Calculated properties

## reaction TaH2Cp2* → TaH2(Cp)* + (Cp)* on N-terminated ε-TaN(10-11)
rev-vdW-DF2 results
remark: this method missed its lab check; an adsorbate's ring lies on the surface, and has nearly left its metal
activation barrier from the adsorbed reactant: 0.44 eV

## rearranged form of amorphous HfO2 with F, then modified (O replaced by 2 F: 0.8 per nm²), recoil ejection of HfF from the surface, Hf at z_top − 1.77 Å (z_top = highest atom), HfF kicked as one unit along the outward normal, bonded to the surface via 2 Hf-O and 5 Hf-F, A = 1.19 nm², T = 0 K
r2SCAN+rVV10 on r2SCAN geometries results
remark: not checked against measurements; a learned potential made the glass
frozen-atom removal energy (to take neutral HfF far away with every atom frozen): 21.02 eV

## Co_2/SiO2(101) (α-cristobalite, 4.9 Si-H nm⁻²), most stable configuration found, no reaction with the surface
HSE06+D3(BJ)//r2SCAN+rVV10 results
remark: the same calculation in r2SCAN+rVV10 missed its lab check; rests on an intact structure that is metastable against reacting with the surface; the flat form may be barely stable, or a saddle
binding energy per atom against isolated adatoms (positive if bound): 0.93 eV
energy to detach one atom as an isolated adatom: 1.86 eV
binding energy per atom against free atoms (positive if bound): 0.99 eV

## polar orthorhombic Hf0.5Zr0.5O2 (space group 29) with cation-site Y at 12.5% and compensating O vacancies on 3.12% of the O sublattice, epitaxial constraint: polar phase (001), biaxial strain +2%, orientation of lowest energy for this phase, 1 SQS, Hf14Zr14Y4O62
r2SCAN+rVV10 results
remark: not checked against measurements
shortest edge of the pseudocubic cell: 5.022 Å
middle edge of the pseudocubic cell: 5.181 Å
longest edge of the pseudocubic cell: 5.360 Å

## Ge(111) with a single hydrogen atom chemisorbed on each first-layer germanium atom, etch step (*Ge)2GeF2 + HF(g) + H2O(g) → (*Ge)GeF3 + *GeH + H2O(g) (HF breaking the Ge-Ge back bond, with H2O as the proton's relay; once the site has reacted with 1 HF), supercell cross-section 1.25 nm²
r2SCAN+rVV10 results
zero-point correction to the activation barrier (from the adsorbed state): -0.10 eV
zero-point correction to the transition-state energy (relative to the separated reactants): 0.07 eV
zero-point correction to the co-adsorption energy of both molecules before reaction: 0.17 eV
zero-point correction to the reaction energy (from the separated reactants to the separated products): 0.01 eV

## Al7BN8 (Cm), Ni_i defect, chemically ordered alloy
DD-RSH-CAM results
remark: a lower state may be missing; less sure for a partly filled d or f shell; this method missed its lab check
transition level above valence band (+2/+1): 1.93 eV
transition level below conduction band (+2/+1): 3.96 eV
transition level above valence band (+1/0): 3.83 eV
transition level below conduction band (+1/0): 2.07 eV

## gaseous GaH3(NH3), name: amminetrihydridogallium
binary-encounter-Bethe (BEB) theory on G0W0 levels//ωB97X-D3(BJ) results
remark: this method missed its lab check
peak total electron-impact ionization cross section: 7.87 Å²

## bixbyite diindium trioxide, N_O–Mg_In, charge +2, spin 1, on the In site with 6 O at a mean 2.19 Å, about C1 symmetry, nucleus: In with 5 O at 2.07 to 2.19 Å, 3.07 Å from the atom with the most spin
HSE06 results
quadrupole coupling eQVzz/h of ¹¹⁵In: -118 MHz
field-gradient asymmetry η: 0.60
net spin on the atom (in its Voronoi cell): 0.001 electrons
net s spin on the atom (in its PAW sphere): -0.001 electrons
net p spin on the atom (in its PAW sphere): -0.001 electrons

## diamond (carbon), S_C–B_C, charge 0, spin 1/2, about Cs symmetry, nucleus: C with 3 C at 1.50 to 1.55 Å and 1 S at 1.70 Å, 1.7 Å from the atom with the most spin, mean of 2 alike
HSE06 results
principal ¹³C hyperfine value (smallest in size): 99.2 MHz
principal ¹³C hyperfine value (middle in size): 101 MHz
principal ¹³C hyperfine value (largest in size): 131 MHz
core-polarization part of the isotropic ¹³C hyperfine coupling: -8.66 MHz

## Si2N2O, recoiling O atom, sinoite structure, axes c < b < a, bonded to 2 Si, 200-atom cell at 0 K, kicked about 3° off [001], 79° from pointing at a bonded neighbour, on a line that passes 0.2 Å from the O atom 4.8 Å ahead, one trajectory after a recoil of 17.2 eV
PBEsol on r2SCAN geometries results
remark: not checked against measurements; may be off, as a trajectory didn't conserve energy well
potential energy over the perfect crystal's (at the trajectory's highest frame): 12.83 eV

## bare wurtzite ZnO(10-10), surface Zn atom (bonded to 3 O, and to S of the adsorbate; level with the adsorbate-free surface's top heavy atom) beside intact adsorbed EtSH, coverage 0.75 per nm²
r2SCAN ΔSCF on r2SCAN+rVV10 geometries results
remark: its lab check passed, but had no case like this; its calibration, in a metal, may not carry over; at best metastable, as a reacted form is lower
core-level Zn 2p3/2 binding energy (from the vacuum level of the adsorbate-free surface, calibrated to one measured line): 1026.44 eV

## bare AlN(10-10), Cl atom (bonded to N of the surface) of reacted Cl2 (split into Cl (on Al) and Cl (on N)), coverage 1.08 per nm²
r2SCAN on r2SCAN+rVV10 geometries results
remark: other products may be lower; less sure, as electrons probably drifted into a level that the hole pulls down
Bader charge of Cl (with the core hole, counting its charge): 0.28 e
adsorbate's gain of Bader electrons with the core hole (which overstates the charge transfer): 0.54

## amorphous In-Ga-O with In:Ga = 1:5, O atom (bonded to 3 Ga; 3.27 Å from the defect) at interstitial H (charge +1; as a hydroxyl; nearest metals Ga at 2.4 Å, Ga at 2.5 Å, Ga at 2.7 Å, Ga at 2.7 Å and In at 3.5 Å)
r²SCAN results
remark: such values missed their lab check; a learned potential made the glass; includes a lasting rearrangement of the glass
quadrupole coupling C_Q of ¹⁷O: 4.86 MHz
field-gradient asymmetry η: 0.47

## vanadium(III) nitride (P-6m2), Ge impurity, chemical-potential range limited by precipitation of the pure elements or by vacancies forming spontaneously, without other compounds as competing phases
PBEsol on r2SCAN geometries results
remark: the same calculation in r2SCAN missed its lab check; this route is in doubt
equilibrium activation energy of diffusion by V vacancies, from its most stable site (V-rich): 7.65 eV
equilibrium activation energy of diffusion by N vacancies, from its most stable site (V-rich): 4.31 eV
equilibrium activation energy of diffusion by V vacancies, from its most stable site (N-rich): 4.42 eV
equilibrium activation energy of diffusion by N vacancies, from its most stable site (N-rich): 12.11 eV

## the reaction Si2H6* → SiH3SiH2* + H* on Si-terminated Mo3Si(110) precovered with 3.0 CO per nm², 1.35 nm² cell
optB88-vdW//rev-vdW-DF2 results
remark: the same calculation in rev-vdW-DF2 missed its lab check on clean surfaces' barriers; the saddle has no imaginary mode on a rigid slab
energy of the transition state relative to the gas-phase reactant: -1.38 eV
energy of the transition state less that on the clean surface, both relative to the gas: -0.12 eV

## α-aluminum(III) oxide (R-3c), La_Al–Hf_Al, charge +2, spin 1/2, about C1 symmetry, nucleus: O with 4 Al at 1.83 to 1.97 Å, 2.73 Å from the atom with the most spin
PBEsol on HSE06 geometries results
isotropic ¹⁷O hyperfine coupling a: -2.54 MHz
axial ¹⁷O hyperfine coupling b (A∥ = a + 2b): -5.84 MHz
quadrupole coupling eQVzz/h of ¹⁷O: 1.90 MHz
net spin on the atom (in its Voronoi cell): 0.035 electrons

## diamond cubic Si (Fd-3m), Au on Si's site next to interstitial Mn, charge +1, spin 3/2, about C3v symmetry, nucleus: Si with 4 Si at 2.35 to 2.42 Å and 1 Mn at 2.77 Å, 2.77 Å from the atom with the most spin, mean of 3 alike
HSE06 results
remark: may be spin-contaminated; sensitive to the k-mesh; the isotropic part lacks core polarization
isotropic ²⁹Si hyperfine coupling a: -5.29 MHz
axial ²⁹Si hyperfine coupling b (A∥ = a + 2b): -1.39 MHz

## amorphous Ga-Zn oxide (Ga:Zn = 5:1), Ga atom (with a share of the trapped electrons; neighbours O at 1.86, 1.87 and 1.94 Å; nearest metal Ga at 2.41 Å; 3.94 Å from the defect) at interstitial H (charge -1; as a hydroxyl; nearest metals Ga at 2.4 Å, Ga at 2.5 Å, Ga at 2.6 Å, Ga at 3.1 Å and Ga at 3.2 Å)
LAK ΔSCF on r2SCAN geometries results
remark: not checked against measurements; a learned potential made the glass; metals trap two of the electrons; includes a lasting rearrangement of the glass; without the cell's charged background, about 0.2 eV higher per unit of positive charge
core-level Ga 2p binding-energy shift (relative to its element's mean in the defect-free film): -0.41 eV

## elementary step ZrBr4(ads) + H(ads) → ZrBr3(ads) + HBr(ads) on Si-terminated ZrSi2(021) with axes c < a < b
harmonic transition-state theory on r2SCAN+rVV10//rev-vdW-DF2 results
remark: the same calculation in rev-vdW-DF2 missed its lab check on barriers; the path's real top is probably higher; only an estimate, as no saddle converged
log10 of the forward rate constant in s⁻¹ (200 °C, per site at unit coverages): -9.8
log10 of the forward rate constant in s⁻¹ (300 °C, per site at unit coverages): -5.7
log10 of the forward rate constant in s⁻¹ (400 °C, per site at unit coverages): -2.8
log10 of the backward rate constant in s⁻¹ (300 °C, per site at unit coverages): 4.7

## gaseous BBr2SiHCl2
ωB97X-D3(BJ) results
dipole moment: 1.15 D

## monolayer of SnS-type SiGeS2 whose upper sublayer holds Si and S and whose lower sublayer holds Ge and S, optimized from a polar starting geometry
HSE06 on r2SCAN+rVV10 geometries results
remark: not checked against measurements; another form is lower than the polar one
calculated band gap: 2.17 eV

## amorphous In-Zn oxide (In:Zn = 2:1), O atom (bonded to 3 In and 1 Zn; 3.14 Å from the defect) at interstitial H (charge -1; as H on metal; nearest metals In at 1.8 Å, In at 1.8 Å, In at 3.2 Å, In at 3.5 Å and In at 3.6 Å)
HSE06 on r2SCAN geometries results
remark: such values missed their lab check; a learned potential made the glass; usually not the lowest form at this charge; includes a lasting rearrangement of the glass; the sign means little, as η is near 1
quadrupole coupling C_Q of ¹⁷O: 1.81 MHz

## CHCCHCH(O)CC* on Rh(100)
rev-vdW-DF2 results
net Bader charge on the adsorbate: -1.18 e
work function change on adsorption (one adsorbate per 1.16 nm²): -0.54 eV
highest harmonic wavenumber of the adsorbate: 3031 cm-1

## iridium(IV) oxide (P4_2/mnm), Na_i defect
r²SCAN results
remark: not checked against measurements
solution energy (against bulk Na): 1.12 eV

## the aqueous cleavage of the Si-O bond of SiF2-O in the ring SiF2O(SiH2O) (a cluster model of strained SiO2) by H3PO4, 3 further explicit waters, etchant at 1 mol/L, associative path
r2SCAN-D4/SMD//B3LYP-D4 results
remark: this method missed its lab check; the change with temperature is unreliable
log10 of the Eyring rate per bond in s⁻¹ (80 °C, 1 mol/L of etchant): 5.8
log10 of the Eyring rate per bond in s⁻¹ (160 °C, 1 mol/L of etchant): 6.2

## an O vacancy with 2 N in place of 2 O beside it near the interface of monoclinic HfO2(001) on amorphous SiO2, 0.2 Å into the monoclinic HfO2 from interface 1
HSE06 results
remark: one site in one model; the defect moves or rebonds away from this site
net spin moment (charge state -1): 1 μB
largest Hirshfeld spin of one atom, on Si (charge state -1): 0.38 μB

## bare (0001)-oriented cobalt surface, surface Co atom (bonded to 9 Co, and to N of the adsorbate; 0.2 Å above the adsorbate-free surface's top heavy atom) beside reacted SiMe3(NHSiMe3) (split into C5H16NSi2 (on Co) and CH3 (on Co)), coverage = 0.68/nm2
RPBE ΔSCF on r2SCAN+rVV10 geometries results
remark: its lab check passed, but had no case like this; its calibration, in a metal, may not carry over; other products may be lower; about the mean of a spin-split line
core-level Co 2p3/2 binding energy (from the Fermi level, calibrated to one measured line): 778.16 eV

## the aqueous oxidation of the In-P bond of In(OH)2(H2O)-PH2 (a cluster model of InP) by H2O2, 1 further explicit water, etchant at 1 mol/L, multistep oxidation
ωB97M-V/SMD//B3LYP-D4 results
remark: this method missed its lab check; includes the metal's uptake of water; the metal may hold too few waters
Gibbs energy of the product complex relative to the separated reactants (25 °C): -308.2 kJ/mol

## atomic I adsorbed on Al-terminated γ-TiAl(110) precovered with 7.3 I per nm², cell cross-section 1.37 nm^2
RPBE//rev-vdW-DF2 results
remark: the same calculation in rev-vdW-DF2 missed its lab check on clean surfaces; the surface itself rearranges; the layer has a lower arrangement that the search missed; the search may have missed a lower arrangement of the layer; may include a further rebuilding of the surface
adsorption energy (negative if bound): -1.07 eV

## the reaction Ir(cod)(Cp)* + H* → Ir(cod)* + CpH* on Ir(211), cod: 1,5-cyclooctadiene
r2SCAN+rVV10//rev-vdW-DF2 results
remark: this method puts whole depositions too far uphill; an adsorbate's ring lies on the surface, and has nearly left its metal
reaction energy (each species adsorbed separately): -1.69 eV

## 4H-carborundum, C_i–P_C, at the k site of the C sublattice, magnetization 1 μB (charge state +2) and 0 μB (charge state +1), metastable geometry in charge state +1
DD-r2SCAN results
remark: the pair isn't bound at some charges; such values missed their lab check
emission width at 0 K (electron capture at charge +2): 0.33 eV
emission width at 0 K (hole capture at charge +1): 0.45 eV

## Os2Al3 (I4/mmm), unsupported (101) film with a thickness of 3.09 nm, made, 51 atomic planes, both surfaces truncated at the Al plane 0.59 Å above the next Al plane
RPBE on rescaled r2SCAN geometries results
remark: this method missed its lab check on elements' work functions
work function: 3.86 eV